DFT results

crystal, symmetry, case, method, remark, calculated band gap [eV]
La₃Pd, Pnma, "(100) facet, 3.6 Å film", HISS, -, 0.00
Pd6SiSb2, P-62m, "(10-10) surface, 6.0 Å film", PBEsol, -, 0.00
TiCo₃, R3̄m, "(0001) facet, 6.1 Å film", BEEF-vdW, doubtful, 0.00
Ti₆CSb₂, Fm3̄m, -, HISS, -, 0.00
LaPdAuGe₂, -, "slab model of the (100) surface, about 9 Å thick (on the ordered crystal's own axes)", MS-PBEl, -, 0.00
TeSe₂, R3̄m, -, HSE06+D3, -, 0.52
Pd₄Au₃Al, I4/mmm, "(100) facet, 10.2 Å film", WC, -, 0.00
TaFeGe, Pnma, "(010) facet, 3.8 Å film", r2SCAN, -, 0.00
SrCuCo2F8, Cmmm, -, HISS, -, 4.36
YGaN2, P3m1, "(11-20) surface, 7.0 Å film", HSE06, -, 2.40
SnZnHg2S4, P-42m, -, evGW0@PBEsol, -, 0.75
NiAlS₂, I4̄2d, "(110) facet, 5.5 Å film", HSE06, doubtful, 1.50
LaCoGeN, P4/nmm, "(100) facet, 5.7 Å film", PBEsol, -, 0.00
ordered In₂BiSe₀.₇₅S₀.₂₅, C222, -, HSE06, -, 0.00
Au₂HgSiSSe₃, Cm, -, sX-LDA, -, 0.97
Mg₂HfO₄, C2/m, "(100) facet, 10.6 Å film", HISS+SOC, -, 6.47
ordered Sn₀.₂Ge₀.₈Se₀.₄Te₀.₆, R3m, -, HSE12, -, 0.37
Mg₂Co₃Ga, -, "slab model of the (101̄0) surface, about 8 Å thick (on the ordered crystal's own axes), with Ru for the outermost Co", HSE06, -, 0.00
ordered Mg₂PtIn₀.₅Al₀.₅, P6̄m2, -, HSEsol, -, 0.00
RaGa₂Br₆, R3, "2D sheet, 4 layers", r2SCAN+D3(BJ)+SOC, -, 3.50
FePdP, P4/nmm, "(100) facet, 9.0 Å film", r2SCAN+rVV10, -, 0.00
Ti₄InSbN₂, P6̄m2, -, HSE06, -, 0.00
ordered AgCd₀.₅Hg₁.₅AlS₄, C2, -, PBE0, -, 2.23
Sc₂CuS, -, "slab model of the (110) surface, about 10 Å thick (on the ordered crystal's own axes), with Lu for the outermost Sc", r2SCAN, -, 0.00